monoclinic ScAl$_{2}$BN$_{4}$ [Cm], with the lattice vectors of GaAl$_{2}$BN$_{4}$; PBE+D3(BJ) (remark: doubtful); electron effective mass 1.21 m_e
orthorhombic CuGaSiO4 [No. 24], at 3 GPa; optB88-vdW; electron effective mass 0.48 m_e
14H-SiC, [1-100] axis strained uniaxially by -0.8%; r2SCAN meta-GGA; electron effective mass 0.46 m_e; vs experiment: unstrained SiC (α, P63mc): electron mass 0.6 m_e (averaged effective mass)
tetragonal TaNbO$_{5}$ [I4mm]; WC (remark: doubtful); electron effective mass 0.38 m_e
orthorhombic BaSi$_{6}$N$_{8}$ [Imm2]; DFT (PBEsol); electron effective mass 1.06 m_e
bronze-phase TiO$_{2}$, (001) biaxial strain, ε = +2.4%; DFT-LDA (remark: doubtful); electron effective mass 2.62 m_e; vs experiment: unstrained TiO2 (anatase, I41/amd): electron mass 1 m_e (approximate)
monoclinic SnPSe$_{3}$ [C2/m]; rev-vdW-DF2 (remark: doubtful: the gap is so narrow that the bands may be inverted); electron effective mass 0.19 m_e
trigonal ZrSiC$_{2}$ [P3m1]; RPBE; electron effective mass 0.58 m_e
rhombohedral LaYAl$_{2}$O$_{6}$ [R32], (0001) biaxial strain, ε = -1.2%; DFT (PBEsol) (remark: doubtful); electron effective mass 1.18 m_e
monoclinic NaLiAs$_{2}$Se$_{4}$ [Cm]; mBJ; electron effective mass 0.13 m_e
cubic BaCl2 [Fm-3m], +0.75% uniaxial strain along [001]; DFT-LDA (remark: doubtful); electron effective mass 0.84 m_e
PbHgSeTe [R3m]; DFT-LDA; electron effective mass 0.09 m_e